First-principles data

crystal	case	functional	remark	0 K thermochemical threshold energy [eV]
dissociative electron attachment to gas-phase GaH$_3$ yielding H⁻ and GaH$_2$	-	B2GP-PLYP-D3(BJ)//ωB97X-D3(BJ)	not checked against measurements	2.85
gas-phase dissociative electron attachment e⁻ + Hf(MeCp)(NMe2) → Hf(MeCp) + NMe2⁻	-	ωB97M-V//ωB97X-D3(BJ)	not checked against measurements; a ground state's spin is unsure; spin-contaminated	3.39
electron-impact ion-pair formation from gas-phase Ag(PH$_3$) giving PH$_3$⁺ + Ag⁻	-	PBE0-D3(BJ)//ωB97X-D3(BJ)	not checked against measurements	8.82
the gas-phase ion-pair formation e⁻ + GeH3Cl → GeH3⁺ + Cl⁻ + e⁻	-	B2GP-PLYP-D3(BJ)//ωB97X-D3(BJ)	not checked against measurements	8.47
dipolar dissociation (DD) channel e⁻ + H$_2$NCH$_2$CH$_2$NH$_2$ → H⁻ + [NH$_2$CHCH$_2$NH$_2$]⁺ + e⁻ (gas phase)	parent molecule: ethylenediamine	CCSD(T)//ωB97X-D3(BJ)	not checked against measurements	8.56
the gas-phase dissociative ionization e⁻ + GeF4(OMe2) → GeF4 + Me2O⁺ + 2 e⁻	-	PBE0-D3(BJ)//ωB97X-D3(BJ)	not checked against measurements	9.99
electron-attachment-induced NH2 loss from gas-phase IrCl3(NH2) giving IrCl3⁻	-	B2GP-PLYP-D3(BJ)//ωB97X-D3(BJ)	not checked against measurements; spin-contaminated; a ground state's spin is unsure	-0.84
the gas-phase dissociative ionization e⁻ + GeCl(NH2)3 → GeCl(NH2)2⁺ + NH2 + 2 e⁻	-	ωB97M-V//ωB97X-D3(BJ)	not checked against measurements	10.51
Sn⁺ + F + 2e⁻ channel of gas-phase SnF electron ionization	-	ωB97M-V//ωB97X-D3(BJ)	not checked against measurements	11.97
gas-phase dissociative ionization e⁻ + CrCp → Cr + Cp⁺ + 2 e⁻	-	CCSD(T)//ωB97X-D3(BJ)	not checked against measurements	11.02
dissociative electron attachment to gas-phase SeO$_2$F yielding F⁻ and SeO$_2$	-	r2SCAN-D4//ωB97X-D3(BJ)	not checked against measurements	-1.22
gas-phase dissociative electron attachment e⁻ + AsH(OMe) → As(OMe)⁻ + H	-	CCSD(T)//ωB97X-D3(BJ)	not checked against measurements	1.96
gas-phase dissociative ionization e⁻ + SiCpF2 → SiF2⁺ + Cp + 2 e⁻	-	ωB97M-V//ωB97X-D3(BJ)	not checked against measurements	11.61
reaction SiF$_3$(OCH$_2$CF$_3$)(g) + e⁻ → SiF$_2$(OCH$_2$CF$_3$)⁻(g) + F(g)	-	B2GP-PLYP-D3(BJ)//ωB97X-D3(BJ)	not checked against measurements	4.50
the gas-phase dissociative ionization e⁻ + Mo(tBu)Cl5 → Mo(tBu)Cl4 + Cl⁺ + 2 e⁻	-	PBE0-D3(BJ)//ωB97X-D3(BJ)	not checked against measurements; the neutral has a lower form	14.34
appearance of H⁺ from gaseous MoH(CO)4 under electron impact (co-products: Mo(CO)4 + 2 e⁻)	-	PBE0-D3(BJ)//ωB97X-D3(BJ)	not checked against measurements	15.28
CrO$_2$(OH)⁻ formation through loss of neutral OH in DEA to gaseous CrO$_2$(OH)$_2$	-	B2GP-PLYP-D3(BJ)//ωB97X-D3(BJ)	not checked against measurements; the double hybrid and the other functionals disagree	2.34
gas-phase ion-pair formation e⁻ + Si(NMe2)2(OiPr) → Si(NMe2)(OiPr)⁺ + NMe2⁻ + e⁻	-	PBE0-D3(BJ)//ωB97X-D3(BJ)	not checked against measurements	9.23
dissociative electron ionisation of an isolated P$_2$H$_4$ molecule giving neutral PH$_2$PH, H⁺ and 2 outgoing electrons	parent molecule: diphosphane	CCSD(T)//ωB97X-D3(BJ)	not checked against measurements	16.92
ion-pair production in the gas phase (e + BF(NH$_2$)$_2$ → BF(NH$_2$)⁺ + NH$_2$⁻ + e)	-	PBE0-D3(BJ)//ωB97X-D3(BJ)	not checked against measurements	12.16
electron-impact cracking of AlHF gas to AlF⁺ + H + 2e⁻	-	CCSD(T)//ωB97X-D3(BJ)	not checked against measurements	11.04
gas-phase ion-pair formation e⁻ + SiH3CH2SiH2Me → CH3SiH2CH2SiH2⁺ (rearranged) + H⁻ + e⁻	parent molecule: 1,3-disilabutane	B2GP-PLYP-D3(BJ)//ωB97X-D3(BJ)	not checked against measurements	9.57
dissociative electron attachment to gas-phase CH$_2$FCF$_2$ yielding F⁻ and CH$_2$FCF	parent molecule: 1,1,2-trifluoroethyl radical	ωB97M-V//ωB97X-D3(BJ)	not checked against measurements	1.19
gas-phase dissociative ionization e⁻ + RhCp(CO)2 → Rh(CO)2⁺ + Cp + 2 e⁻	-	r2SCAN-D4//ωB97X-D3(BJ)	not checked against measurements; a ground state's spin is unsure	11.73
reaction InH$_2$Br(g) + e⁻ → InH$_2$⁻(g) + Br(g)	-	B2GP-PLYP-D3(BJ)//ωB97X-D3(BJ)	not checked against measurements	2.36
dissociative electron attachment to gas-phase SO$_2$H$_2$ yielding O⁻ and S(O)H$_2$	-	ωB97M-V//ωB97X-D3(BJ)	not checked against measurements	2.82
the gas-phase dissociative electron attachment e⁻ + C2F3I → CF2CI + F⁻	parent molecule: trifluoroiodoethylene	PBE0-D3(BJ)//ωB97X-D3(BJ)	not checked against measurements	1.59
gas-phase dissociative ionization e⁻ + GeCl2(NMe2)2 → GeCl(NMe2)2⁺ + Cl + 2 e⁻	-	PBE0-D3(BJ)//ωB97X-D3(BJ)	not checked against measurements	10.46
the gas-phase ion-pair formation e⁻ + ZnH(SH) → ZnH⁺ + SH⁻ + e⁻	-	ωB97M-V//ωB97X-D3(BJ)	not checked against measurements	9.23
gas-phase dissociative ionization e⁻ + MoOCl(OiPr) → MoCl(OiPr) + O⁺ + 2 e⁻	-	r2SCAN-D4//ωB97X-D3(BJ)	not checked against measurements	20.54
gas-phase dissociative electron attachment e⁻ + AlMe(NEtMe) → Al(NEtMe) + CH3⁻	-	r2SCAN-D4//ωB97X-D3(BJ)	not checked against measurements	1.89
the gas-phase dissociative ionization e⁻ + Ru(CO) → Ru + CO⁺ + 2 e⁻	-	PBE0-D3(BJ)//ωB97X-D3(BJ)	not checked against measurements; an atom's spin-orbit lowering may be too small	16.09